| Compound | System | Functional | Remark | Result |
|---|---|---|---|---|
| interstitial H near the interface of pseudomorphic Ge on Si(001) | 6.8 Å deep in the Si from interface 1, bonds to 2 Si at charge +1 vs. 1 Si at charge -1 | HSE06 | one site in one model; this method missed its lab check | disproportionation energy U_eff for 2 D^q → D^(q+1) + D^(q−1), q = 0 -0.32 eV |
| interstitial N near the Si(001)/Si$_{4}$O$_{5}$N$_{2}$ interface | 1.5 Å deep in the Si from interface 2, bonds to 3 Si at charge +1 vs. 2 Si at charge -1 | HSE06 | one site in one model; includes a wider rearrangement of the stack; its rebonding leaves an atom further out short of a bond; the defect moves or rebonds away from this site; this method missed its lab check | disproportionation energy U_eff for 2 D^q → D^(q+1) + D^(q−1), q = 0 0.25 eV |
| O_i near the SiO$_{2}$/4H-SiC interface on the polar c-plane faces | 4.9 Å deep on the 4H-SiC side of interface 2, C-face 4H-SiC(000-1)/SiO$_{2}$, 1 C + 2 Si bonds at q = +2, 3 Si bonds at q = -2 | r2SCAN | one site in one model; the same calculation in HSE06 missed its lab check | disproportionation energy U_eff for 2 D^q → D^(q+1) + D^(q−1), q = +1 0.26 eV; disproportionation energy U_eff for 2 D^q → D^(q+1) + D^(q−1), q = 0 3.11 eV; disproportionation energy U_eff for 2 D^q → D^(q+1) + D^(q−1), q = -1 -1.15 eV |
| interstitial O near the interface of Al2O3 on cation-terminated In0.5Ga0.5As(001) | 0.7 Å into the In0.5Ga0.5As from interface 2, the lower cation-terminated (001) face of In0.5Ga0.5As against Al2O3, bonded to 1 As + 1 In at charge +2, bonded to 1 Al + 1 Ga + 1 In at charge -2 | HSE06 | one site in one model; includes a wider rearrangement of the stack; the defect moves or rebonds away from this site; not converged with the cell's size; a charge may be bound only by the small cell; its depth differs with its charge; this method missed its lab check | disproportionation energy U_eff for 2 D^q → D^(q+1) + D^(q−1), q = -1 -0.88 eV |
| nitrogen on the oxygen site near the interface of a-HfO$_{2}$ on a-InGaZn$_{4}$O$_{7}$ | at a depth of 0.7 Å in amorphous HfO$_{2}$ from interface 2, 3-fold coordinated by Hf | r2SCAN | one site in one model; not converged with the cell's size; the same calculation in HSE06 missed its lab check | disproportionation energy U_eff for 2 D^q → D^(q+1) + D^(q−1), q = 0 -0.20 eV |
| vacant As site near the interface of Al$_{2}$O$_{3}$ with As-terminated GaAs(001) | 9.4 Å into the GaAs from interface 1, the upper As-terminated (001) face of GaAs against Al2O3, at a site bonded to 4 Ga | HISS | one site in one model; the defect moves or rebonds away from this site; not converged with the cell's size; the same calculation in HSE06 missed its lab check | disproportionation energy U_eff for 2 D^q → D^(q+1) + D^(q−1), q = -1 0.57 eV; disproportionation energy U_eff for 2 D^q → D^(q+1) + D^(q−1), q = -2 -0.73 eV |
| O interstitial near the amorphous ZrO$_{2}$/amorphous Al$_{2}$O$_{3}$ interface | d = 1.2 Å from interface 2 (a-Al$_{2}$O$_{3}$ side), Al_1O_1Zr_1 neighbour shell at q = 0, Al_2Zr_1 at q = -2 | TASK | one site in one model; the defect moves or rebonds away from this site; not converged with the cell's size; its depth differs with its charge; the same calculation in HSE06 missed its lab check | disproportionation energy U_eff for 2 D^q → D^(q+1) + D^(q−1), q = -1 -0.78 eV |
| N vacancy near the interface of SiO2 on Si3N4 (model 2) | at a depth of 2.2 Å in amorphous Si$_{3}$N$_{4}$ from interface 2, 3-fold coordinated by Si | HISS | one site in one model; not converged with the cell's size; the same calculation in HSE06 missed its lab check | disproportionation energy U_eff for 2 D^q → D^(q+1) + D^(q−1), q = +2 -2.19 eV; disproportionation energy U_eff for 2 D^q → D^(q+1) + D^(q−1), q = +1 2.90 eV |